{"formula": "Sn₃In₅Au₄", "sg": "#8", "case": "Al on the In site (site 3 of 5), 1 out of 15", "xc": "r2SCAN+SOC", "remark": "doubtful: it includes the strain energy of another functional's geometry", "substitution energy [eV]": 0.01}
{"formula": "Ni₅Pd₇Co₂", "sg": "#156", "xc": "HSE06", "remark": "doubtful: the cell isn't fully relaxed", "formation energy [eV per atom]": -0.12}
{"formula": "MgHg3O2S2", "sg": "C2", "xc": "PBEsol", "volume [Å³ per atom]": 19.8}
{"formula": "ordered BiSbSe₁.₅Te₁.₅", "sg": "#10", "case": "2D sheet, 2-layer stack", "xc": "HISS+SOC", "ionization energy [eV]": 5.45}
{"formula": "RuInO4", "sg": "P2/c", "case": "(001) surface, 10.4 Å film", "xc": "r²SCAN", "remark": "not the ground state", "surface energy [J/m²]": 1.46}
{"formula": "PtAg", "sg": "P4/nmm", "case": "(110) surface, 5.9 Å film", "xc": "EAM (force field)", "surface energy [J/m²]": 1.58}
{"formula": "SnIrTiLi", "sg": "#216", "xc": "mBJ", "calculated band gap [eV]": 1.19}
{"formula": "BaIrGa2", "sg": "P63/mmc", "case": "neutral Ba vacancy, 32-atom cell", "xc": "optB88-vdW", "density of states within about 0.4 eV of the Fermi level [states/eV per atom]": 0.642}